collision-limit rate theory on ωB97M-V//ωB97X-D3(BJ) predicts that the gas-phase ligand exchange TiH2F2 + BH3 → TiH3F + BH2F (remark: not checked against measurements; no saddle was found, and the real rate may be far lower; the pair may be trapped as a complex) has a log10 of an upper limit on the reaction probability per collision at 100 °C in the high-pressure limit of -10.9, a log10 of an upper limit on the reaction probability per collision at 200 °C in the high-pressure limit of -8.5, a log10 of an upper limit on the reaction probability per collision at 300 °C in the high-pressure limit of -7.0 and a log10 of an upper limit on the reaction probability per collision at 400 °C in the high-pressure limit of -5.9.